Calculations on a neutral V<sub>Zr</sub> center in a sheet of ZrSHBr (48-atom cell) with LDA yield a net magnetic moment of the simulation cell (spin only) of 0.000 Bohr magnetons and a maximum site-projected spin moment of 0.000 Bohr magnetons. Calculations on a neutral Cl<sub>i</sub> center in rhombohedral KTlCl<sub>2</sub> (R-3m) (28-atom cell) with MS-PBEl yield a net magnetic moment of the simulation cell (spin only) of 1 Bohr magnetons and a maximum site-projected spin moment of 0.144 Bohr magnetons. Calculations on a Zn<sub>Cu</sub> center in rhombohedral AgCuF<sub>6</sub> (R-3) (1 in 4) with GGA-PBEsol yield a net magnetic moment of the simulation cell (spin only) of 1 Bohr magnetons and a maximum site-projected spin moment of 0.441 Bohr magnetons. With DD-RSH-CAM, we obtain for a Li<sub>Si</sub> center (site 1 of 2) in 4H-SiC (1 in 16) (remark: doubtful) a net magnetic moment of the simulation cell (spin only) of 0.500 Bohr magnetons and a maximum site-projected spin moment of 0.164 Bohr magnetons. With r2SCAN+rVV10, we obtain for the V_Al^{0} defect (site 1 of 2) in montebrasite (LiHAlPO5) (cell size N_atoms = 36) a net magnetic moment of the simulation cell (spin only) of 3 Bohr magnetons. Calculations on a Nb<sub>Hf</sub> center (next to 3 S and 3 Se) in trigonal Hf<sub>2</sub>SSe<sub>3</sub> (P3m1) (1 in 8) with rev-vdW-DF2 yield a net magnetic moment of the simulation cell (spin only) of 0.999 Bohr magnetons and a maximum site-projected spin moment of 0.533 Bohr magnetons. With LDA, we obtain for a Nb<sub>Hf</sub> center (site 3 of 4) in monoclinic Hf<sub>4</sub>SSe<sub>7</sub> (Pm) (1 in 8) (remark: doubtful) a net magnetic moment of the simulation cell (spin only) of 0.968 Bohr magnetons and a maximum site-projected spin moment of 0.469 Bohr magnetons. With HSE06, we obtain for a neutral V<sub>P</sub> center (site 5 of 7) in monoclinic Ga<sub>7</sub>AlP<sub>7</sub>As (Cm) (32-atom cell) (remark: doubtful) a net magnetic moment of the simulation cell (spin only) of 0.000 Bohr magnetons and a maximum site-projected spin moment of 0.000 Bohr magnetons.